Compound, Case, Functional, Remark, Isotropic ¹⁷⁷Hf hyperfine coupling a [MHz], Axial ¹⁷⁷Hf hyperfine coupling b (A∥ = a + 2b) [MHz]
ferroelectric orthorhombic hafnium dioxide, "La_Hf-C_O pair, charge 0, spin 1/2, on the O site with 4 Hf at a mean 2.18 Å, about C1 symmetry, nucleus: Hf with 7 O at 1.99 to 2.61 Å and 1 C at 2.14 Å, 2.14 Å from the atom with the most spin", PBEsol on HSE06 geometries, the electron may be partly the host's own; the isotropic part lacks core polarization, -14.9, 1.00